Calculated properties

HSE run on MnGeP₂ chalcopyrite finished: formation energy = -0.30 eV/atom
r2SCAN+U run on orthorhombic Na₂CrO₄ [Cmcm] finished: formation energy = -2.00 eV/atom; vs measured: formation enthalpy = -1342.2 kJ/mol (298 K)
the learned potential PET-OMATPES, at its own relaxed structure and not DFT's run on cubic Ti₄NiCd [F4̄3m] finished: volume in a learned potential, at its own relaxed structure = 17.01 Å³ per atom, formation energy in a learned potential, at its own relaxed structures = -0.073 eV per atom, energy above rivals in a learned potential, at its own relaxed structures = 128 meV per atom
r²SCAN run on KHf2Se6 [Immm] finished: density = 6.51 g/cm³, energy above competing phases = 5 meV/atom, cohesive energy = 4.49 eV/atom, states at Fermi level = 0.07 per eV per atom
r²SCAN run on rhombohedral Mn₆Be₇ [R3̄m] finished: formation energy = -0.11 eV/atom
HSEsol run on tetragonal CsLiMgTe₂ [I4̄m2] finished: net magnetic moment = 0.00 μB/atom
PBEsol+DMFT at 600 K run on trigonal LiMnRuCl₆ [P312], double counting: following, kelvin: 600 finished: magnetic ions' share of the states at the poorer edge of that gap = 79 %
r2SCAN+U+rVV10 run on trigonal Mo₃SeBr₇ [P3m1] finished: largest atomic moment = 2.33 μB, magnetisation = 0.00 T
r2SCAN+rVV10 run on tetragonal Mn₂SbO₆ [P4₂/mnm] finished: net magnetic moment = 0.78 μB/atom
r²SCAN run on triclinic Na₂SbAsSe₄ [P1] finished: net magnetic moment = 0.00 μB/atom
r²SCAN run on tetragonal Na₂AgCd₂O₂F₃ [P4/nmm] finished: density = 5.87 g/cm³, energy above competing phases = 77 meV/atom, cohesive energy = 3.43 eV/atom
r²SCAN run on tetragonal Rb₂NaPdF₆ [I4/mmm] (remark: the magnetic order is undecided) finished: largest atomic moment = 0.61 μB, magnetisation = 0.00 T, lead of parallel spins over the best other order = -1 meV per magnetic atom
HSE run on rhombohedral NbSCl [R3m] finished: calculated band gap = 1.14 eV
r²SCAN run on Mg2ZnNi3O6 [C2/m] finished: net magnetic moment = 0.17 μB/atom
r²SCAN run on tetragonal K₂BeSnTe₄ [I4̄2m], no spin finished: formation energy = -0.72 eV/atom
r2SCAN+rVV10 run on rhombohedral Zn₂Al₂S₅ [R3̄m] finished: net magnetic moment = 0.00 μB/atom
r²SCAN run on orthorhombic Ba₂PdTiO₅ [Pmm2] finished: calculated band gap = 0.00 eV
r²SCAN run on monoclinic Y₂NiCrO₆ [P2₁/c] (remark: the magnetic order is undecided) finished: largest atomic moment = 1.78 μB, magnetisation = 0.43 T, lead of parallel spins over the best other order = 1 meV per magnetic atom
r²SCAN run on monoclinic Sr₂AsCl [P2₁/c] finished: net magnetic moment = 0.00 μB/atom
r2SCAN+rVV10 run on KTl8InS6 [I4/m] finished: volume = 27.2 Å³/atom
r²SCAN run on Li3SbO4 [P2/c] finished: shear modulus = 64.1 GPa, Young's modulus = 158 GPa
GGA-PBE run on HgTa2O6 [P21/c] finished: net magnetic moment = 0.00 μB/atom
r²SCAN run on tetragonal Rb₂LiCuO₂ [I4/mmm] finished: bulk modulus = 37 GPa
GGA-PBE run on hexagonal CaPt [P6₃/mmc] finished: formation energy = -0.89 eV/atom